Computed values

Calculations on an ordered monolayer of the phosphonic acid C8H19O3P (R-PO(OH)2 → RPO3* + H2, R = octyl) on pristine NiAl(110) (3.46 molecules/nm², 2 per cell) with rev-vdW-DF2 (remark: not checked against measurements) yield a bare-surface work function Φ0 of 4.91 eV.
Calculations on O_i in o-hafnium dioxide (Pca2_1) (spin-polarized, total moment 0 μB at charge state +2 and 1 μB at charge state +1, not the lowest-energy structure but a metastable one at charge state +2) with r2SCAN (remark: one charge is never the lowest (negative U); one charge would lose its carrier to a band; such values missed their lab check) yield a Franck–Condon relaxation energy in charge state +1 after a vertical transition from charge state +2 of 3.57 eV.